According to HSE06, the Mo$_{\mathrm{Rh}}$ defect in La$_2$IrRhP$_2$O$_2$ (P$\bar{4}$m2) (1 in 4) has a substitution energy of -0.67 eV. According to LDA, the (110) facet of RhPtGe (F$\bar{4}$3m) (10.1 Å film) has a work function of 5.17 eV.